Computed values

RuSi2 [Fm-3m], on the lattice of CoSi2 / DFT (PBE) / mean distance to the nearest neighbour: 2.326 Å / mean distance from the Ru site to its 8 nearest neighbours: 2.326 Å
Be2BiBr [#156], using the Be2BiI cell parameters / PBE+D3(BJ) / mean distance to the nearest neighbour: 2.446 Å / mean distance from the Br site to its 4 nearest neighbours: 2.722 Å
HfTiBr5Cl3 [#1], +3% biaxial strain in (001), no Poisson relaxation / PBE+D3(BJ) / mean distance to the nearest neighbour: 2.421 Å / shortest distance from Cl to its first shell of neighbours: 2.191 Å / longest distance from Cl to its first shell of neighbours: 2.596 Å
VTi2Si6 [#69], using the VW2Si6 cell parameters / DFT (PBE) / mean distance to the nearest neighbour: 2.581 Å / mean distance from the Ti site to its 10 nearest neighbours: 2.630 Å